## V3Mo3Ru (P21/m)
DFT (r2SCAN) results
mean Bader basin volume (V): 10.8 Å³
mean Bader basin volume (Mo): 16.1 Å³
mean Bader basin volume (Ru): 19.0 Å³

## C8H19NO8 (P-1, No. 2)
r2SCAN+rVV10 results
electrons per atom (filled shells, C 2p): 2.6
band centre from the valence band top (filled shells, C 2p): -4.63 eV
electrons per atom (filled shells, H 1s): 0.6
band centre from the valence band top (filled shells, H 1s): -5.29 eV
electrons per atom (filled shells, O 2p): 4.8
band centre from the valence band top (filled shells, O 2p): -3.14 eV

## BiC2InSc4 (P-6m2, No. 187)
DFT (r2SCAN) results
plasma frequency: 4.13 eV
rms Fermi velocity: 5.54 ×10⁵ m/s
resistivity times mean free path: 21.5 ×10⁻¹⁶ Ω m²
lowest plasma frequency: 0.46 eV
highest plasma frequency: 5.05 eV
resistivity times mean free path along best axis: 14.6 ×10⁻¹⁶ Ω m²

## Co2MnO24P6V3 (P1, No. 1)
r2SCAN+U results
electrons per atom (filled shells, P 3p): 1.0
band centre from the valence band top (filled shells, P 3p): -6.92 eV
electrons per atom (filled shells, O 2p): 5.0
band centre from the valence band top (filled shells, O 2p): -4.73 eV

## PdPt2Sn6 (P-3m1, No. 164)
DFT (r2SCAN) results
bulk modulus: 101 GPa

## AgCl6PtRb (P312, No. 149)
r2SCAN+rVV10 results
mean Bader charge (Rb): 0.89 e
mean Bader charge (Ag): 0.63 e
mean Bader charge (Pt): 1.10 e
mean Bader charge (Cl): -0.44 e

## Fe8Sc3Zr (R3m, No. 160)
DFT (r2SCAN) results
electrons per atom (filled shells, Sc 3d): 2.0
band centre from the Fermi level (filled shells, Sc 3d): -1.49 eV
electrons per atom (filled shells, Zr 4d): 3.2
band centre from the Fermi level (filled shells, Zr 4d): -1.99 eV
electrons per atom (filled shells, Fe 3d): 6.8
band centre from the Fermi level (filled shells, Fe 3d): -2.10 eV

## MgSr4Zn (P4/mmm, No. 123)
DFT (r2SCAN) results
interband ε2 (3 eV): 3.9
interband ε2 (5 eV): 2.3

## C4K3N4O2Re (P-1, No. 2)
DFT (r2SCAN) results
bulk over shear modulus: 2.59
longitudinal sound speed: 3.45 km/s
transverse sound speed: 1.74 km/s
mean sound speed: 1.95 km/s
Debye temperature: 217 K
minimum lattice thermal conductivity: 0.54 W/(m K)

## CeCs3Se8Y3 (R-3m, No. 166)
r2SCAN+SOC results
valence spin splitting: 0.00 meV
valence spin splitting coefficient α: 0.00 eV Å
conduction spin splitting: 0.00 meV
conduction spin splitting coefficient α: 0.00 eV Å

## FeO8TlW2 (P-3m1, No. 164)
r2SCAN+U results
electron mass (in the ab plane): 2.7 m_e

## Bi3In8 (C2/m, No. 12)
r2SCAN+rVV10 results
states at the Fermi level per eV per atom of its element (In 5s): 0.13
states at the Fermi level per eV per atom of its element (In 5p): 0.32
states at the Fermi level per eV per atom of its element (Bi 6s): 0.045
states at the Fermi level per eV per atom of its element (Bi 6p): 0.45